Computed values

Task: estimate the LDA result for Au3Ag2Cu2Al2 in P3m1 (at 3 GPa).
Answer: density of states within about 0.2 eV of the Fermi level 0.271 states/eV per atom